Simulation summary

crystal  system  functional  result
3C-SiC  antisite carbon on the silicon sublattice adjacent to a missing silicon atom, 3C polytype, charge -1, spin 3/2, about Cs symmetry, nucleus: C with 4 C at 1.57 to 1.67 Å, part of the defect, 1.57 Å from the atom with the most spin  PBEsol on HSE06 geometries  isotropic HFCC for ¹³C -6.40 MHz; anisotropic ¹³C HFC A$_{aniso}$ (A∥ = A$_{iso}$ + 2A_aniso) 0.42 MHz; net spin within the atom's Voronoi cell 0.000 electrons
cubic diamond (C)  substitutional beryllium dopant adjacent to a substitutional nitrogen dopant, charge +1, spin 1, about C3v symmetry, nucleus: C with 4 C at 1.49 to 1.55 Å, 1.49 Å from the atom with the most spin, mean of 3 alike  hybrid DFT (HSE06)  isotropic HFCC for ¹³C -5.25 MHz; anisotropic ¹³C HFC A$_{aniso}$ (A∥ = A$_{iso}$ + 2A_aniso) 1.08 MHz; net spin within the atom's Voronoi cell 0.006 electrons; s-projected spin magnetization within the atom's PAW sphere -0.001 electrons; PAW-sphere p spin population of the atom 0.002 electrons